Calculated properties

## LaCu3PO [P4/nmm]
r²SCAN+rVV10 results
net spin moment: 0.00 Bohr magnetons per atom

## LiCu5Al3 [P-62m]
r2SCAN results
net spin moment: 0.00 Bohr magnetons per atom

## Hf2TaSi2 [P4/mbm]
PBEsol results
net spin moment: 0.00 Bohr magnetons per atom

## Sc2TiPt3 [Immm]
PBEsol results
net spin moment: 0.00 Bohr magnetons per atom

## LiCaTeI [P4/mmm]
r²SCAN+rVV10 results
net spin moment: 0.00 Bohr magnetons per atom

## alpha-BiB3O6
HSE06 results
net spin moment: 0.00 Bohr magnetons per atom

## La3MgSb2 [P-4m2]
r2SCAN results
net spin moment: 0.27 Bohr magnetons per atom

## Ca2PtGe3 [P6/mmm]
r²SCAN+rVV10 results
net spin moment: 0.00 Bohr magnetons per atom

## Ca3Zn6Ga5 [Immm]
r2SCAN results
net spin moment: 0.00 Bohr magnetons per atom

## CaSi2 [P63/mmc]
r²SCAN+rVV10 results
net spin moment: 0.00 Bohr magnetons per atom

## LiCaCl3 [R-3c]
r²SCAN+rVV10 results
net spin moment: 0.00 Bohr magnetons per atom

## RbUO3Cl [P21/m]
r2SCAN results
net spin moment: 0.00 Bohr magnetons per atom

## Nb3Rh4Pd2B6 [P1]
r2SCAN results
net spin moment: 0.00 Bohr magnetons per atom

## rock-salt BaO [Fm-3m]
PBEsol results
net spin moment: 0.00 Bohr magnetons per atom

## Rb2AgBiCl6 [Fm-3m]
r²SCAN+rVV10 results
net spin moment: 0.00 Bohr magnetons per atom

## Cs2PaTaO6 [Fm-3m]
r2SCAN results
net spin moment: 0.00 Bohr magnetons per atom

## CsH3P2O6 [P-1]
r2SCAN results
net spin moment: 0.00 Bohr magnetons per atom

## TlSb [Fm-3m]
r2SCAN results
net spin moment: 0.00 Bohr magnetons per atom

## MgF2 [P42/nmc]
r2SCAN results
net spin moment: 0.00 Bohr magnetons per atom

## Al2O3 [Cmc21]
HSE06 results
net spin moment: 0.00 Bohr magnetons per atom

## AuCu3-type PrSn3
r2SCAN results
remark: 4f moments left out
net spin moment: 0.00 Bohr magnetons per atom

## RbPt3Bi2 [I4/mmm]
r²SCAN+rVV10 results
net spin moment: 0.00 Bohr magnetons per atom

## Nb5Mo4Pd [P4/mmm]
rev-vdW-DF2 results
net spin moment: 0.00 Bohr magnetons per atom

## PtZnSi [F-43m]
r2SCAN results
net spin moment: 0.00 Bohr magnetons per atom

## LiGaH4 [I41]
r2SCAN results
net spin moment: 0.00 Bohr magnetons per atom

## NaLaRhH6 [P42/mmc]
r²SCAN+rVV10 results
net spin moment: 0.00 Bohr magnetons per atom

## NiAs-type PtBi [P63/mmc]
r2SCAN results
net spin moment: 0.00 Bohr magnetons per atom

## BaBiAuO2 [Cmcm]
r2SCAN results
net spin moment: 0.00 Bohr magnetons per atom

## Ni2BeSi [P4/mmm]
r2SCAN results
net spin moment: 0.00 Bohr magnetons per atom

## SrHgZn [P63/mmc]
r2SCAN results
net spin moment: 0.00 Bohr magnetons per atom

## Cd(HCO2)2 [Pnnm]
r2SCAN results
net spin moment: 0.00 Bohr magnetons per atom

## NiAlSi [Pnma]
r2SCAN results
net spin moment: 0.00 Bohr magnetons per atom